Relaxed structures from a DFT study of Mn substituting for Al at the coincidence interface of RuAl(110) with Si-terminated 3C-SiC(111)

They can include metastable forms and reference structures, such as a clean host or a free molecule. Learned potentials proposed many of the starting structures, and made any amorphous part.

A periodic cell (Al77C80MnRu78Si80, net moment 1.8 μB), relaxed in r2SCAN with the first 66 atoms held:
316
Lattice="-8.9482 8.4365 0 -5.9655 -12.6547 0 -0.5415 -0.1772 22.9711" pbc="T T T"
Si -8.289 -10.577 20.204
Si -5.266 -9.76 20.234
Si -10.53 -8.459 20.198
Si -4.512 -6.818 20.2
Si -12.781 -6.377 20.186
Si -9.772 -5.571 20.23
Si -6.78 -4.674 20.187
Si -14.988 -4.277 20.176
Si -3.815 -3.89 20.176
Si -11.979 -3.455 20.225
Si -9.026 -2.583 20.207
Si -6.049 -1.75 20.206
Si -3.044 -0.958 20.249
Si -11.249 -0.465 20.199
Si -8.294 0.38 20.213
Si -5.274 1.254 20.211
Si -10.504 2.497 20.154
Si -7.533 3.328 20.23
Si -9.776 5.386 20.202
Si -7.515 -7.658 20.253
C -7.003 -9.369 20.807
C -9.242 -7.257 20.842
C -3.278 -5.556 20.793
C -11.516 -5.171 20.834
C -8.513 -4.281 20.769
C -5.529 -3.414 20.829
C -2.553 -2.675 20.818
C -10.742 -2.168 20.755
C -12.961 -0.067 20.777
C -10.011 0.809 20.804
C -7.011 1.589 20.839
C -9.258 3.713 20.79
C -6.299 4.602 20.774
C -8.579 6.693 20.828
C -6.235 -6.356 20.936
C -13.73 -3.068 20.883
C -7.768 -1.312 20.882
C -4.812 -0.457 20.858
C -1.851 0.372 20.894
C -4.04 2.533 20.858
Ru -6.372 -0.106 22.499
Ru -6.388 -4.475 22.636
Ru -15.377 -4.432 22.608
Ru -3.488 -0.151 22.619
Ru -9.481 -8.559 22.699
Ru -6.478 -8.618 22.744
Ru -3.326 -4.41 22.695
Ru -9.369 -4.341 22.678
Ru -9.439 -0.077 22.74
Al -11.008 1.851 22.734
Al -10.937 -6.439 22.801
Ru -12.351 -4.352 22.76
Al -4.968 -2.362 22.795
Al -2.024 -2.256 22.817
Al -10.909 -2.214 22.808
Al -7.884 -2.237 22.832
Al -7.847 1.945 22.787
Ru -6.439 4.141 22.818
Al -7.944 6.161 22.79
Al -7.885 -10.7 22.891
Al -7.975 -6.51 22.857
Al -4.991 -6.472 22.894
Al -13.923 -2.303 22.874
Ru -12.575 -0.149 22.872
Al -4.851 2.02 22.853
Ru -9.382 3.953 22.886
Al -7.368 -4.18 1.83
Al -4.388 -4.199 1.838
Ru -5.879 -2.08 1.837
Ru -8.901 2.186 1.817
Ru -8.884 6.325 1.835
Ru -5.901 -10.543 1.907
Al -10.32 -8.408 1.909
Al -7.413 -8.406 1.864
Ru -11.858 -6.302 1.898
Ru -8.896 -6.269 1.891
Ru -5.916 -6.298 1.931
Al -13.357 -4.2 1.9
Al -10.401 -4.168 1.911
Ru -11.869 -2.056 1.888
Ru -8.867 -2.082 1.861
Ru -2.932 -2.058 1.865
Al -10.329 0.023 1.905
Al -7.374 0.031 1.86
Al -4.42 0.024 1.856
Al -1.395 0.005 1.889
Ru -11.865 2.109 1.903
Ru -5.878 2.13 1.854
Ru -2.894 2.1 1.904
Al -4.475 -8.416 1.984
Al -10.453 4.26 1.956
Al -7.349 4.252 1.991
Al -7.364 -10.535 4.021
Ru -8.863 -8.422 3.994
Ru -5.92 -8.417 4.02
Al -10.371 -6.3 4.01
Al -7.395 -6.295 4.015
Al -4.406 -6.305 4.039
Ru -14.84 -4.207 3.994
Ru -11.875 -4.195 4
Ru -8.872 -4.179 3.969
Ru -5.887 -4.181 3.962
Ru -2.943 -4.188 4.007
Al -13.351 -2.08 4.026
Al -10.379 -2.073 3.997
Al -7.378 -2.071 3.988
Al -4.398 -2.072 4.003
Al -1.422 -2.087 4.003
Ru -11.859 0.038 4.016
Ru -8.874 0.042 3.976
Ru -5.897 0.033 3.967
Ru -2.905 0.022 3.993
Al -10.369 2.143 4.011
Al -7.415 2.142 3.971
Al -4.405 2.129 3.998
Ru -8.899 4.245 4.003
Ru -5.88 4.234 4.004
Al -7.403 6.341 3.999
Ru -5.884 -10.52 6.147
Al -10.367 -8.417 6.082
Al -7.376 -8.421 6.105
Al -4.408 -8.399 6.112
Ru -11.882 -6.299 6.108
Ru -8.863 -6.3 6.106
Ru -5.902 -6.299 6.147
Al -13.37 -4.187 6.109
Al -10.369 -4.188 6.057
Al -7.385 -4.179 6.056
Al -4.404 -4.188 6.115
Ru -11.864 -2.067 6.146
Ru -8.895 -2.07 6.091
Ru -5.883 -2.08 6.109
Al -10.371 0.043 6.103
Al -7.391 0.033 6.078
Al -4.399 0.022 6.074
Al -1.407 0.021 6.107
Ru -5.902 2.132 6.101
Ru -2.919 2.113 6.113
Ru -8.887 2.153 6.137
Al -10.38 4.249 6.119
Al -7.397 4.241 6.074
Ru -8.883 6.346 6.148
Ru -2.895 -2.082 6.156
Ru -11.858 2.156 6.151
Al -10.355 -6.31 8.15
Ru -8.892 -4.195 8.139
Al -7.418 -2.091 8.131
Al -7.374 -10.53 8.192
Ru -8.876 -8.429 8.153
Ru -5.892 -8.367 8.244
Ru -14.853 -4.221 8.247
Ru -11.842 -4.188 8.173
Ru -5.929 -4.226 8.196
Al -4.379 -2.117 8.243
Al -10.384 -2.041 8.238
Ru -5.859 0.015 8.161
Ru -2.923 -0.01 8.217
Ru -11.874 0.096 8.244
Ru -8.874 0.055 8.197
Al -7.369 2.137 8.226
Mn -4.437 2.117 8.183
Ru -8.856 4.269 8.236
Ru -5.915 4.255 8.164
Al -7.409 -6.307 8.278
Al -4.413 -6.281 8.294
Ru -2.898 -4.182 8.274
Al -13.321 -2.062 8.282
Al -1.405 -2.097 8.344
Al -10.359 2.158 8.315
Al -7.398 6.389 8.29
Al -10.377 -8.486 10.116
Al -7.427 -8.465 10.184
Al -7.51 -4.193 10.184
Al -4.512 -4.194 10.161
Al -13.245 -4.11 10.195
Al -10.31 -4.079 10.197
Ru -5.965 -2.084 10.247
Al -7.297 0.04 10.189
Al -10.391 0.088 10.233
Al -10.255 4.212 10.226
Al -7.358 4.289 10.211
Al -4.423 -8.43 10.28
Ru -11.792 -6.316 10.346
Ru -8.83 -2.045 10.297
Al -4.421 -0.036 10.278
Al -1.485 0.028 10.261
Ru -2.882 2.109 10.257
Ru -5.896 -10.524 10.358
Ru -9.056 -6.3 10.364
Ru -5.83 2.112 10.37
Ru -11.805 -2.046 10.458
Ru -8.775 2.082 10.523
Ru -11.967 2.224 10.645
Ru -6.078 -6.278 10.82
Ru -8.809 6.547 10.787
Ru -2.888 -2.305 10.856
Si -10.403 2.399 12.528
Si -8.33 -10.547 12.577
Si -5.367 -9.778 12.584
Si -4.51 -6.833 12.607
Si -12.738 -6.39 12.556
Si -9.752 -5.518 12.577
Si -15.016 -4.205 12.632
Si -12.002 -3.302 12.618
Si -9.044 -2.545 12.625
Si -6.071 -1.66 12.573
Si -11.322 -0.59 12.635
Si -5.36 1.325 12.631
Si -7.6 3.247 12.618
Si -10.575 -8.505 12.675
Si -7.593 -7.59 12.654
Si -6.789 -4.635 12.678
Si -3.854 -3.787 12.651
Si -3.123 -0.779 12.701
Si -8.338 0.473 12.657
Si -9.814 5.427 12.665
C -3.28 -5.515 13.133
C -6.287 -6.359 13.202
C -11.514 -5.068 13.194
C -2.59 -2.526 13.215
C -8.528 6.711 13.176
C -7.08 -9.288 13.278
C -9.319 -7.215 13.289
C -8.527 -4.247 13.283
C -5.558 -3.375 13.287
C -13.757 -2.996 13.306
C -7.795 -1.256 13.267
C -4.845 -0.392 13.288
C -13.046 -0.082 13.272
C -1.829 0.418 13.292
C -10.082 0.736 13.306
C -9.317 3.752 13.289
C -6.35 4.575 13.261
C -10.735 -2.177 13.405
C -7.071 1.644 13.391
C -4.074 2.504 13.351
Si -3.301 -5.544 15.104
Si -11.521 -5.096 15.123
Si -8.543 6.7 15.135
Si -7.065 -9.305 15.165
Si -9.295 -7.214 15.181
Si -6.289 -6.375 15.153
Si -8.537 -4.251 15.168
Si -5.562 -3.396 15.166
Si -13.766 -2.992 15.176
Si -2.599 -2.551 15.16
Si -10.764 -2.16 15.23
Si -7.798 -1.282 15.166
Si -4.83 -0.421 15.175
Si -13.028 -0.063 15.159
Si -1.832 0.404 15.176
Si -10.047 0.773 15.176
Si -7.057 1.653 15.225
Si -4.068 2.503 15.208
Si -9.303 3.748 15.164
Si -6.321 4.589 15.156
C -5.038 -5.111 15.734
C -11.044 4.181 15.746
C -6.551 -10.999 15.798
C -8.781 -8.891 15.829
C -5.803 -8.059 15.791
C -11.036 -6.788 15.771
C -8.024 -5.954 15.777
C -13.267 -4.698 15.761
C -10.27 -3.864 15.818
C -7.287 -2.986 15.792
C -4.315 -2.13 15.782
C -12.515 -1.742 15.813
C -1.331 -1.312 15.763
C -9.519 -0.893 15.83
C -6.548 -0.038 15.834
C -3.56 0.804 15.823
C -11.783 1.214 15.767
C -8.808 2.059 15.802
C -5.806 2.918 15.825
C -8.055 5.013 15.773
Si -6.547 -11 17.684
Si -8.778 -8.888 17.711
Si -5.793 -8.067 17.696
Si -11.03 -6.794 17.673
Si -8.025 -5.96 17.686
Si -5.043 -5.119 17.651
Si -13.261 -4.693 17.665
Si -10.27 -3.857 17.704
Si -7.287 -2.993 17.681
Si -4.311 -2.15 17.683
Si -12.506 -1.739 17.695
Si -1.33 -1.323 17.68
Si -9.521 -0.888 17.696
Si -6.545 -0.035 17.71
Si -3.56 0.803 17.706
Si -11.77 1.208 17.664
Si -8.787 2.056 17.684
Si -5.799 2.922 17.697
Si -11.034 4.168 17.657
Si -8.046 5.003 17.677
C -8.277 -10.595 18.324
C -5.286 -9.769 18.321
C -10.516 -8.472 18.303
C -7.511 -7.634 18.34
C -4.55 -6.799 18.3
C -12.775 -6.38 18.292
C -9.768 -5.553 18.32
C -6.77 -4.697 18.287
C -15.005 -4.267 18.291
C -3.815 -3.849 18.275
C -12.016 -3.444 18.312
C -9.008 -2.584 18.314
C -6.037 -1.733 18.321
C -3.064 -0.9 18.336
C -11.255 -0.473 18.291
C -8.277 0.369 18.324
C -5.286 1.23 18.328
C -10.526 2.474 18.271
C -7.535 3.309 18.314
C -9.78 5.421 18.289

A periodic cell (Al77C80MnRu78Si80, net moment 2.6 μB), relaxed in r2SCAN with the first 66 atoms held:
316
Lattice="-8.9482 8.4365 0 -5.9655 -12.6547 0 -0.5415 -0.1772 22.9711" pbc="T T T"
Si -8.289 -10.577 20.204
Si -5.266 -9.76 20.234
Si -10.53 -8.459 20.198
Si -4.512 -6.818 20.2
Si -12.781 -6.377 20.186
Si -9.772 -5.571 20.23
Si -6.78 -4.674 20.187
Si -14.988 -4.277 20.176
Si -3.815 -3.89 20.176
Si -11.979 -3.455 20.225
Si -9.026 -2.583 20.207
Si -6.049 -1.75 20.206
Si -3.044 -0.958 20.249
Si -11.249 -0.465 20.199
Si -8.294 0.38 20.213
Si -5.274 1.254 20.211
Si -10.504 2.497 20.154
Si -7.533 3.328 20.23
Si -9.776 5.386 20.202
Si -7.515 -7.658 20.253
C -7.003 -9.369 20.807
C -9.242 -7.257 20.842
C -3.278 -5.556 20.793
C -11.516 -5.171 20.834
C -8.513 -4.281 20.769
C -5.529 -3.414 20.829
C -2.553 -2.675 20.818
C -10.742 -2.168 20.755
C -12.961 -0.067 20.777
C -10.011 0.809 20.804
C -7.011 1.589 20.839
C -9.258 3.713 20.79
C -6.299 4.602 20.774
C -8.579 6.693 20.828
C -6.235 -6.356 20.936
C -13.73 -3.068 20.883
C -7.768 -1.312 20.882
C -4.812 -0.457 20.858
C -1.851 0.372 20.894
C -4.04 2.533 20.858
Ru -6.372 -0.106 22.499
Ru -6.388 -4.475 22.636
Ru -15.377 -4.432 22.608
Ru -3.488 -0.151 22.619
Ru -9.481 -8.559 22.699
Ru -6.478 -8.618 22.744
Ru -3.326 -4.41 22.695
Ru -9.369 -4.341 22.678
Ru -9.439 -0.077 22.74
Al -11.008 1.851 22.734
Al -10.937 -6.439 22.801
Ru -12.351 -4.352 22.76
Al -4.968 -2.362 22.795
Al -2.024 -2.256 22.817
Al -10.909 -2.214 22.808
Al -7.884 -2.237 22.832
Al -7.847 1.945 22.787
Ru -6.439 4.141 22.818
Al -7.944 6.161 22.79
Al -7.885 -10.7 22.891
Al -7.975 -6.51 22.857
Al -4.991 -6.472 22.894
Al -13.923 -2.303 22.874
Ru -12.575 -0.149 22.872
Al -4.851 2.02 22.853
Ru -9.382 3.953 22.886
Al -7.369 -4.182 1.834
Al -4.389 -4.202 1.838
Ru -5.879 -2.083 1.834
Ru -8.899 2.181 1.824
Ru -8.884 6.323 1.836
Ru -5.905 -10.545 1.909
Al -10.321 -8.409 1.907
Al -7.415 -8.407 1.864
Ru -11.86 -6.302 1.898
Ru -8.897 -6.268 1.892
Ru -5.918 -6.299 1.932
Al -13.36 -4.201 1.899
Al -10.403 -4.169 1.91
Ru -11.875 -2.056 1.885
Ru -8.869 -2.085 1.858
Ru -2.931 -2.062 1.86
Al -10.33 0.022 1.908
Al -7.375 0.029 1.864
Al -4.42 0.021 1.852
Al -1.397 0.003 1.888
Ru -11.866 2.106 1.904
Ru -5.878 2.127 1.856
Ru -2.894 2.099 1.907
Al -4.478 -8.417 1.985
Al -7.35 4.249 1.99
Al -10.452 4.255 1.954
Al -7.37 -10.538 4.036
Ru -8.864 -8.419 3.99
Ru -5.925 -8.418 4.023
Al -10.372 -6.301 4.013
Al -7.399 -6.293 4.017
Al -4.409 -6.307 4.041
Ru -14.846 -4.209 3.996
Ru -11.88 -4.196 3.997
Ru -8.879 -4.177 3.973
Ru -5.887 -4.179 3.967
Ru -2.942 -4.196 4.004
Al -13.363 -2.081 4.031
Al -10.389 -2.073 3.981
Al -7.383 -2.075 3.973
Al -4.387 -2.078 3.989
Al -1.426 -2.092 3.999
Ru -11.865 0.035 4.016
Ru -8.877 0.034 3.984
Ru -5.894 0.019 3.965
Ru -2.909 0.017 3.989
Al -10.368 2.137 4.016
Al -7.41 2.137 3.981
Al -4.406 2.126 4.008
Ru -8.9 4.24 4.003
Ru -5.88 4.236 3.999
Al -7.405 6.34 3.997
Al -10.368 -8.417 6.078
Al -7.381 -8.421 6.114
Al -4.415 -8.403 6.118
Ru -11.887 -6.297 6.105
Ru -8.868 -6.297 6.112
Al -13.373 -4.187 6.106
Al -10.374 -4.187 6.053
Al -7.393 -4.183 6.055
Al -4.402 -4.197 6.11
Ru -11.864 -2.069 6.134
Ru -8.887 -2.071 6.094
Ru -5.898 -2.1 6.1
Ru -2.903 -2.091 6.149
Al -10.38 0.038 6.1
Al -7.386 0.02 6.081
Al -4.402 0.009 6.074
Al -1.418 0.012 6.115
Ru -8.891 2.141 6.149
Ru -5.918 2.123 6.092
Ru -2.904 2.107 6.111
Al -10.383 4.242 6.117
Al -7.401 4.236 6.069
Ru -8.888 6.34 6.144
Ru -5.891 -10.524 6.167
Ru -5.906 -6.299 6.153
Ru -11.862 2.15 6.153
Ru -8.889 -4.182 8.134
Al -4.429 2.141 8.11
Al -7.396 -10.544 8.247
Ru -8.874 -8.427 8.169
Al -10.363 -6.322 8.154
Ru -14.853 -4.223 8.245
Ru -11.837 -4.195 8.165
Ru -5.941 -4.221 8.183
Mn -7.402 -2.074 8.156
Al -4.401 -2.126 8.228
Al -10.394 -2.046 8.209
Ru -8.878 0.041 8.191
Ru -5.876 -0.009 8.165
Ru -2.938 -0.024 8.241
Ru -11.872 0.094 8.244
Al -7.373 2.133 8.241
Ru -8.866 4.267 8.235
Ru -5.932 4.26 8.157
Ru -5.895 -8.381 8.257
Al -7.413 -6.321 8.279
Al -4.416 -6.295 8.295
Ru -2.906 -4.184 8.272
Al -13.321 -2.068 8.281
Al -1.417 -2.088 8.338
Al -10.368 2.166 8.319
Al -7.4 6.378 8.288
Al -10.404 -8.415 10.107
Al -7.436 -8.504 10.2
Al -7.514 -4.177 10.181
Al -4.511 -4.21 10.153
Al -13.242 -4.115 10.184
Al -10.316 -4.095 10.194
Al -7.299 0.017 10.193
Al -10.402 0.1 10.233
Al -10.255 4.215 10.226
Al -7.353 4.269 10.207
Al -4.422 -8.437 10.286
Ru -5.959 -2.123 10.271
Ru -8.881 -2.04 10.268
Al -4.44 -0.128 10.286
Al -1.488 0.046 10.256
Ru -5.736 2.083 10.322
Ru -3.003 2.101 10.339
Ru -5.877 -10.544 10.367
Ru -11.809 -6.301 10.352
Ru -9.038 -6.292 10.366
Ru -11.793 -2.051 10.456
Ru -8.769 2.081 10.526
Ru -11.963 2.22 10.642
Ru -6.076 -6.289 10.815
Ru -8.816 6.544 10.782
Ru -2.895 -2.302 10.858
Si -10.402 2.402 12.53
Si -8.297 -10.54 12.6
Si -5.362 -9.772 12.586
Si -4.508 -6.831 12.605
Si -12.739 -6.39 12.557
Si -9.748 -5.513 12.575
Si -15.008 -4.198 12.623
Si -3.855 -3.782 12.649
Si -11.997 -3.299 12.617
Si -9.036 -2.538 12.615
Si -6.069 -1.657 12.586
Si -11.316 -0.587 12.638
Si -5.354 1.323 12.623
Si -7.615 3.243 12.613
Si -10.57 -8.498 12.671
Si -7.59 -7.58 12.652
Si -6.786 -4.628 12.674
Si -3.121 -0.777 12.706
Si -8.333 0.471 12.657
Si -9.812 5.43 12.665
C -3.28 -5.51 13.13
C -6.284 -6.352 13.2
C -11.511 -5.067 13.191
C -2.588 -2.522 13.216
C -8.526 6.715 13.173
C -7.071 -9.278 13.285
C -9.317 -7.211 13.288
C -8.523 -4.241 13.281
C -5.554 -3.373 13.295
C -13.751 -2.992 13.307
C -7.791 -1.255 13.274
C -4.841 -0.388 13.295
C -13.04 -0.078 13.273
C -1.821 0.421 13.289
C -10.077 0.739 13.307
C -4.064 2.508 13.342
C -9.32 3.755 13.296
C -6.35 4.57 13.251
C -10.73 -2.175 13.405
C -7.062 1.646 13.382
Si -3.299 -5.541 15.104
Si -11.519 -5.095 15.121
Si -8.541 6.703 15.133
Si -7.06 -9.3 15.171
Si -9.293 -7.211 15.18
Si -6.287 -6.371 15.153
Si -8.534 -4.248 15.165
Si -5.56 -3.395 15.171
Si -13.761 -2.989 15.176
Si -2.598 -2.551 15.161
Si -10.76 -2.158 15.23
Si -7.795 -1.281 15.168
Si -4.827 -0.419 15.179
Si -13.023 -0.06 15.159
Si -1.828 0.406 15.178
Si -10.044 0.774 15.177
Si -7.052 1.654 15.218
Si -4.061 2.505 15.208
Si -9.303 3.75 15.166
Si -6.32 4.588 15.15
C -5.036 -5.109 15.736
C -11.043 4.183 15.748
C -6.547 -10.996 15.798
C -8.778 -8.888 15.829
C -5.799 -8.055 15.792
C -11.036 -6.788 15.768
C -8.022 -5.951 15.775
C -13.265 -4.696 15.76
C -10.268 -3.863 15.817
C -7.285 -2.985 15.794
C -4.313 -2.128 15.785
C -12.512 -1.74 15.813
C -1.329 -1.309 15.761
C -9.517 -0.891 15.831
C -6.546 -0.036 15.835
C -3.556 0.806 15.823
C -11.78 1.217 15.767
C -8.804 2.061 15.8
C -5.802 2.919 15.82
C -8.052 5.015 15.771
Si -6.545 -10.999 17.685
Si -8.777 -8.887 17.712
Si -5.791 -8.065 17.697
Si -11.03 -6.794 17.672
Si -8.024 -5.958 17.686
Si -5.042 -5.118 17.652
Si -13.259 -4.692 17.665
Si -10.269 -3.856 17.704
Si -7.286 -2.992 17.682
Si -4.31 -2.149 17.685
Si -12.504 -1.738 17.695
Si -1.329 -1.321 17.68
Si -9.52 -0.887 17.697
Si -6.544 -0.034 17.71
Si -3.558 0.804 17.707
Si -11.768 1.21 17.664
Si -8.784 2.057 17.683
Si -5.796 2.923 17.695
Si -11.033 4.169 17.658
Si -8.044 5.004 17.675
C -8.275 -10.593 18.324
C -5.285 -9.768 18.321
C -10.515 -8.472 18.302
C -7.51 -7.632 18.34
C -4.548 -6.798 18.301
C -12.774 -6.379 18.291
C -9.767 -5.552 18.319
C -6.769 -4.696 18.287
C -15.004 -4.266 18.29
C -3.814 -3.848 18.276
C -12.015 -3.443 18.312
C -9.008 -2.583 18.314
C -6.037 -1.731 18.321
C -3.062 -0.898 18.336
C -11.254 -0.471 18.292
C -8.276 0.37 18.324
C -5.284 1.232 18.327
C -10.524 2.475 18.271
C -7.533 3.31 18.312
C -9.779 5.422 18.288
